[r2SCAN+rVV10] bare A face of InP(111) reconstructed with 2×2 periodicity, reaction Ga(C2H5)3(g) → Ga(C2H5)2* + C2H5* (dissociative adsorption; Ga(C2H5)2 goes to the P atom and C2H5 to the In atom) at two bonded surface atoms (bare In and bare P), cell cross-section 1.80 nm² parallel to the surface: qB(reacting In, TS) = 0.96 e, qB(reacting P, TS) = -0.96 e, qB(reacting Ga, TS) = 1.21 e, qB(reacting C, TS) = -0.41 e